DFT results

SiO2 (I41/amd)
functional: BLYP+D4
energy of formation: -2.75 eV/atom
measured: SiO2 (α-quartz, P3121): formation enthalpy = -911 kJ/mol (298 K)

TlCuZrS₃ (Cmcm, #63)
functional: PET-OMat-S (machine-learned potential)
energy of formation: -1.02 eV/atom

RbNiF₄ (Pmmn, #59)
functional: PBE+U
energy of formation: -2.35 eV/atom

YCu2InO4 (C2/m)
functional: LDA
energy of formation: -1.92 eV/atom

Cs₆V₂O₇ (P2₁/c, #14)
functional: PBE+U
energy of formation: -2.07 eV/atom

LiCNS (P6₃mc, #186)
functional: PBEsol
energy of formation: -0.35 eV/atom

ZrCu2Cd (Fm-3m)
functional: PBE
energy of formation: -0.18 eV/atom

PbBi₂HfO₆ (R3, #146)
functional: LDA
energy of formation: -2.15 eV/atom

Sr₂RuNbO₆ (I4/m, #87)
functional: MACE-MPA-0 (machine-learned potential)
energy of formation: -2.52 eV/atom

CsCu₃S₂ (C2/m, #12)
functional: PBEsol
energy of formation: -0.51 eV/atom

ScAgZr₂O₆ (I-42m, #121)
functional: PBE
remark: doubtful: it includes the strain energy of another functional's geometry
energy of formation: -2.80 eV/atom

ZrNbSi₄ (P2/c, #13)
functional: AM05
remark: doubtful: it includes the strain energy of another functional's geometry
energy of formation: -0.70 eV/atom

KCdI3 (Pm-3m)
functional: PBEsol
energy of formation: -1.03 eV/atom

Hf₂VTiO₈ (Pmm2, #25)
functional: r2SCAN
remark: doubtful: it includes the strain energy of another functional's geometry
energy of formation: -3.22 eV/atom

Pb₂ZrSnO₆ (P4/mmm, #123)
functional: PBE
remark: doubtful: it includes the strain energy of another functional's geometry
energy of formation: -1.90 eV/atom

HgCd₂Te₃ (P3m1, #156)
functional: PBE+D3
energy of formation: -0.32 eV/atom